First-principles data

According to PBEsol, an ordered alloy with Ta on 1 of 16 Mo sites in Mo (space group Im3̄m) (neutral Mo₁₅Ta supercell, space group Pm-3m, uniaxial tension along [100], transverse stresses relaxed) (remark: not checked against measurements; earlier instabilities weren't tested) has an ideal strength in tension (first peak of the true stress vs. strain curve) of 29.9 GPa and an engineering strain at the peak of the tensile stress–strain curve of 12.5 %. According to LC-ωPBE-D3(BJ)/SMD//B3LYP-D4, the aqueous cleavage of the Si-N bond of the silicon oxynitride cluster model Si(OSiH₃)₂(NH₂)-NHSiH₃ by HF₂⁻ with NH₄⁺ (extra explicit H2O: 3, etchant: 1 mol/L, preassociated, mechanism: associative) (remark: this method missed its lab check) has a free energy of adduct intermediate IM3 with respect to the isolated reactants at 25 °C of -27.6 kJ mol⁻¹, a ΔG(isolated reactants → Si–N cleavage TS4) at 25 °C of 2.0 kJ mol⁻¹ and a Gibbs energy ΔG of the post-reactive complex relative to the reactants at infinite separation (25 °C) of -43.0 kJ mol⁻¹. At the r²SCAN+rVV10 level, initially bare tetragonal SrTiO3(001), SrO-ended, after replacing 7.4 O per nm² by 2 F each (1.21 nm² cell) (remark: a rebuilt layer, which a real surface needn't reach) shows a mean net atomic charge (Bader) before modification, surface Sr that gains 6 added F neighbours of 1.61 e, a mean Bader charge of surface Sr bonded to 6 added F, after modification of 1.72 e, a mean d(Sr–O) of intact back bonds, pre-modification, surface Sr receiving 6 added F of 2.636 Å and a mean Sr–O back-bond length after modification, intact back bonds of surface Sr bonded to 6 added F of 2.962 Å. At the optB88-vdW//rev-vdW-DF2 level, the elementary step AlI₂(ads) + CuI(ads) → AlI₃(ads) + Cu(ads) on η2-CuAl(001) (Al/Cu termination, axes b < c < a) (remark: this method puts whole depositions too far uphill) shows a reaction energy E_rxn, non-interacting separate adsorbates of 0.29 eV. According to rev-vdW-DF2, the surface reaction of adsorbed Si₂H₆ with adsorbed Cl, giving adsorbed SiH₃SiH₂ and HCl, on Si-terminated tetragonal WSi₂(112) carrying 8.0 pre-adsorbed Cl per nm² (surface cell area 1.24 nm²) (remark: this method missed its lab check on clean surfaces' barriers; the surface itself rearranges; the layer rearranges into a lower form than its reference; the layer has a lower arrangement that the search missed; the barrier may be too high, as the path starts above the reactants' lowest state; the layer rearranges into a higher form than its reference, and a lower one may exist; may include a further rebuilding of the surface) has an activation barrier from reactants adsorbed at infinite separation of 2.09 eV. At the ωB97M-V//ωB97X-D3(BJ) level, gaseous Ti(OMe)2(OSiMe3) (name: dimethoxo(trimethylsiloxo)titanium) (remark: not checked against measurements) shows an electron affinity (adiabatic) of 0.31 eV. At the rev-vdW-DF2 level, an ordered monolayer of the phosphonic acid C8H19O3P (R-PO(OH)2 → RPO3* + H2, R = octyl) on bare Al(111) surface (Γ = 3.63 molecules nm⁻², 1/cell) (remark: this kind of calculation missed its lab check) shows a molecular layer thickness, taken as the vertical distance from the uncoated surface's top atom to the layer's top atom, H not counted of 9.9 Å. According to DD-RSH-CAM, an Alᵢ center in α-GeTe (remark: a lower state may be missing; the guest may have taken a host atom's site; this method missed its lab check) has a lowest stable defect charge state of -1 e. At the r²SCAN+rVV10 level, the etch step *TiF2 + HF(g) → *TiF2-F + H (on 1 F) (HF splitting its H-F bond; once the site has reacted with 2 HF) on unmodified anatase TiO₂(001) (1.28 nm² surface cell) (remark: not checked against measurements; other bonds change too; the product isn't quite the equation's; the surface is metastable, as it has a lower form) shows a reaction energy with the separated reactants as the zero of energy of -0.83 eV. According to BEEF-vdW on rev-vdW-DF2 geometries, an ordered monolayer of the amine C10H6F17N (R-NH2 → RNH2*, R = 1H,1H,2H,2H-perfluorodecyl) on bare rutile SnO₂(110) (Γ = 2.33 molecules nm⁻², 1/cell) (remark: not checked against measurements; sensitive to the slab's thickness) has an average reaction energy per adsorbate (uncoated surface and gas as reference, negative = favourable) of -2.35 eV. According to r²SCAN+rVV10, substoichiometric polar Pca2_1 ZrO₂ with uncompensated oxygen vacancies occupying 3.12% of the O sublattice (Zr₃₂O₆₂ supercell in its lowest-energy orientation, clamped to the +2% biaxially strained (001) plane of the polar phase) has a mean Bader charge on Zr atoms of 2.61 e and a mean Bader charge on O atoms of -1.35 e. At the HSE06 level, the La_Zr-La_Zr associate in zircon (O₄SiZr) (charge -1, spin 1/2, about Cs symmetry, nucleus: La with 8 O at 2.27 to 2.49 Å, part of the defect, 2.39 Å from the atom with the most spin) (remark: the isotropic part lacks core polarization) shows an A_iso(¹³⁹La) of -12.8 MHz and an axial component T of the ¹³⁹La A-tensor (A∥ = a_iso + 2T) of 36.6 MHz.